AgZr6N4 (Cmcm) | DFT-r2SCAN | ρ × λ (worst axis) 26.5 ×10⁻¹⁶ Ω m²
Sr<sub>6</sub>Bi<sub>3</sub>As (No. 14) | r2SCAN+rVV10 | ΔE<sub>f</sub> -1.12 eV/atom
Bi<sub>2</sub>RuO<sub>5</sub> (No. 14) | DFT-r2SCAN | stiffness coefficient c<sub>11</sub> 158 GPa | stiffness coefficient c<sub>12</sub> 41.7 GPa | stiffness coefficient c<sub>13</sub> 49.2 GPa | stiffness coefficient c<sub>22</sub> 127 GPa | stiffness coefficient c<sub>23</sub> 59.1 GPa | stiffness coefficient c<sub>33</sub> 95.7 GPa
Sr<sub>2</sub>Pd<sub>6</sub>Ge<sub>3</sub> (No. 189) | DFT-r2SCAN | unsigned quadrupole coupling constant (QCC) of Ge 22.3 MHz | highest-frequency Ge NQR line 3.40 MHz